Calculated properties

TiMoN$_{2}$ (space group Pmmn, #59), dilute Be dopant | DFT (r2SCAN) | heat of solution of Be on N's site 3.50 eV | heat of solution of Be on N's site at saturation 4.97 eV | change of volume by one atom of Be on N's site 4.4 Å³